DFT results

When Rb3V3O8 (rubidium vanadium oxide) [P-3m1, No. 164] is calculated with r2SCAN+U, the B/G is 2.12, the longitudinal sound velocity v_L is 4.96 km/s, the S-wave velocity V_S is 2.67 km/s, the v_m is 2.98 km/s, the Debye temperature is 354 K and the κ_L,min is 0.91 W/m·K. When iridium-193 Mössbauer spectra of MgCr2Ir3 intermetallic [P4/mmm, No. 123] is calculated with r2SCAN meta-GGA, the ⟨δ⟩ relative to Ir metal is 0.93 mm/s. When CrZrSe4 [P2/m] is calculated with r2SCAN+rVV10, the net magnetic moment μ is 0.4 μB/atom. We ran r2SCAN meta-GGA on Y2Cu2Ag intermetallic [Cmmm, No. 65] and found that its unscreened intraband plasma energy is 4.48 eV, its lowest principal unscreened plasma frequency is 3.91 eV, its lowest volume plasmon energy E_p is 11.81 eV, its −ε′/ε″ (633 nm) is 0.92, its fraction of incident sunlight absorbed by an opaque specimen is 35 % and its visible light transmittance of a 10 nm film is 46 %. When CsNa2MnO4 (cesium sodium manganese oxide) [I-42m, No. 121] is calculated with r2SCAN+U, the average volume per atom is 16 Å³/atom. When Cs4NaPa3Se8 [R-3m] is calculated with r2SCAN+rVV10, the Bader partial charge averaged over Cs sites is 0.77 e, the Bader partial charge averaged over Na sites is 0.86 e, the Bader partial charge averaged over Pa sites is 2.05 e and the Bader partial charge averaged over Se sites is -1.26 e. When Ca2Ag3AlSn4 intermetallic [P-4m2, No. 115] is calculated with r2SCAN meta-GGA, the DOS at the Fermi level (SOC included) is 0.20 per eV per atom. We ran r2SCAN meta-GGA on Ni4Cu2Al intermetallic [P21/m, No. 11] and found that its g(E_F) is 0.73 per eV per atom. We ran r2SCAN+U on BaCrSi4O10 [P4/ncc] and found that its G-modulus is 31.5 GPa, its modulus of elasticity is 84.9 GPa, its lateral contraction ratio ν is 0.35, its density ρ is 3.33 g/cc, its modulus of hydrostatic compression is 84.2 GPa and its universal elastic anisotropy index is 1.4. We ran r2SCAN meta-GGA on Sc2Ru12Si7 [P-6] and found that its Re(ε) at 633 nm is 1.4 and its imaginary part of the dielectric function at 633 nm is 24. We ran r2SCAN meta-GGA on Th2OsAg intermetallic [P21/m, No. 11] and found that its V_zz at the Ag nucleus is 11.1 ×10²¹ V/m² and its Ag quadrupolar asymmetry parameter η_Q is 0.93. When Cd2TeS [P-4m2, No. 115] is calculated with GW (G0W0 from r2SCAN), the theoretical lowest direct bandgap is 1.64 eV, the quasiparticle renormalization factor Z at the VBM is 0.77, the quasiparticle weight at the conduction band minimum is 0.79, the theoretical SOC-corrected band gap is 1.44 eV and the theoretical lowest direct energy gap with spin–orbit effects is 1.44 eV. When OsBr2Cl2 [Cmmm] is calculated with r2SCAN+rVV10, the modulus of the Os atomic spin moment with SO coupling is 1.01 μB and the modulus of the Cl atomic spin moment with SO coupling is 0.15 μB. When FeNi4Al5 [P4/mmm] is calculated with r2SCAN meta-GGA, the nearest-neighbour bond length d(Ni–Al) is 2.47 Å and the nearest-neighbour bond length d(Fe–Al) is 2.55 Å. When Fr4Pa3O10 (francium protactinium oxide) [I4/mmm, No. 139] is calculated with r2SCAN meta-GGA, the lightness (L*) is 37, the a* is 1, the b* value is -5 and the colour coordinate C* (CIELAB) is 5. We ran r2SCAN+rVV10 shifted to the HSE06 gap on BaHgGeS4 [Ama2, No. 40] and found that its direct-transition absorption onset at α = 1 × 10⁴ cm⁻¹ is 3.41 eV, its theoretical absorption edge offset above E_g is 0.42 eV, its direct-transition absorption onset at α = 10 × 10⁴ cm⁻¹ is 3.69 eV, its direct-transition absorption coefficient α(589 nm) is 0.00 per μm and its ideal solar cell efficiency for a 0.5 μm thick absorber with direct absorption only is 1.8 %. We ran r2SCAN meta-GGA on Hf4CoNiAs2 [Pm] and found that its formation enthalpy is -0.8 eV atom⁻¹. When Ca3P4 (calcium phosphide) [Fdd2, No. 43] is calculated with r2SCAN meta-GGA, the distance between nearest phosphorus atoms is 2.22 Å and the nearest-neighbour bond length d(Ca–P) is 2.89 Å. We ran r2SCAN meta-GGA on Nb4GeC2Sb [P-6m2, No. 187] and found that its lightness (L*) is 77, its a* is 3, its b* value is 0.00 and its colour coordinate C* (CIELAB) is 3. We ran HSE06 hybrid DFT on PrTbYb2S6 (praseodymium terbium ytterbium sulfide) [P21/m, No. 11] (remark: 4f levels left out) and found that its theoretical band gap is 1.5 eV. We ran r2SCAN meta-GGA on LaNi2Bi2 intermetallic [P4/nmm, No. 129] and found that its Bader partial charge averaged over La sites is 1.52 e, its Bader partial charge averaged over Ni sites is -0.39 e and its Bader partial charge averaged over Bi sites is -0.37 e. When Cs4AsBr [C2/c, No. 15] is calculated with r2SCAN+rVV10 shifted to the HSE06 gap, the refractive index at 589 nm in a direction 21° from the a axis is 1.27, the refractive index at 589 nm at 53° to the c axis is 2.09 and the refractive index along the b axis at 589 nm is 2.31. When BiCuSe3 [C2/m] is calculated with r2SCAN+rVV10, the distance between nearest selenium atoms is 2.36 Å, the nearest-neighbour bond length d(Cu–Se) is 2.37 Å and the nearest-neighbour bond length d(Bi–Se) is 2.83 Å. When Na2[B(OH)4]Cl [P4/nmm, No. 129] is calculated with r2SCAN meta-GGA, the G-modulus is 22.6 GPa, the modulus of elasticity is 56.4 GPa, the lateral contraction ratio ν is 0.25, the density ρ is 2.13 g/cc, the modulus of hydrostatic compression is 37.1 GPa and the universal elastic anisotropy index is 0.11. Experimentally, Na2[B(OH)4]Cl (P4/nmm) has a density of 2.07 g/cm³ (teepleite). When Y5BiSb4 (yttrium bismuth antimonide) [Immm, No. 71] is calculated with r2SCAN+rVV10, the theoretical SOC-corrected band gap is 0.00 eV. We ran r2SCAN+rVV10 on Rb4Ce3ThS8 (rubidium cerium thorium sulfide) [R-3m, No. 166] and found that its average Bader volume per Rb atom is 28.0 Å3, its average Bader volume per Ce atom is 21.2 Å3, its average Bader volume per Th atom is 21.8 Å3 and its average Bader volume per S atom is 34.0 Å3. We ran r2SCAN meta-GGA on HfCuZn intermetallic [Immm, No. 71] and found that its hyperbolic bandwidth is 0.00 eV and its mean imaginary part of the interband dielectric function from 800 to 2500 nm is 23. We ran r2SCAN meta-GGA on Ba5Sc6O14 (barium scandium oxide) [Cmc21, No. 36] and found that its effective mass of holes in the c direction is 9.0 m₀ and its hole effective mass along the a axis is 24 m₀. We ran r2SCAN meta-GGA on Tl2CuPdF6 (thallium copper palladium fluoride) [I4/mmm, No. 139] and found that its in-plane (ab) hole effective mass is 4.0 m₀ and its effective mass of holes in the c direction is 0.78 m₀. When Sc2Au8Al intermetallic [Immm, No. 71] is calculated with r2SCAN meta-GGA, the ħω_p is 4.54 eV, the square root of the mean-square Fermi velocity is 7.27 ×10⁵ m/s, the interconnect figure of merit ρλ is 18.4 ×10⁻¹⁶ Ω m², the minimum plasma frequency is 2.87 eV, the largest intraband plasma frequency is 5.28 eV and the resistivity × MFP along the best axis is 13.6 ×10⁻¹⁶ Ω m². When PdAuSe4 (palladium gold selenide) [P2/m, No. 10] is calculated with r2SCAN meta-GGA, the distance between nearest selenium atoms is 2.35 Å, the nearest-neighbour bond length d(Au–Se) is 2.52 Å and the nearest-neighbour bond length d(Pd–Se) is 2.54 Å. We ran r2SCAN meta-GGA on TiTaFe4 intermetallic [P-3m1, No. 164] and found that its G-modulus is 92.3 GPa, its modulus of elasticity is 233 GPa, its lateral contraction ratio ν is 0.26, its density ρ is 9.34 g/cc, its modulus of hydrostatic compression is 165 GPa and its universal elastic anisotropy index is 0.15.